| Crystal | Symmetry | Method | Remark | Result |
|---|---|---|---|---|
| In2TeS | Pmn21 | HSE | doubtful: the k-points may have missed a band edge, or a crossing of bands | calculated band gap 0.97 eV |
| R8 Ge | - | optB86b-vdW | - | density of states within about 0.4 eV of the Fermi level 0.147 states/eV per atom |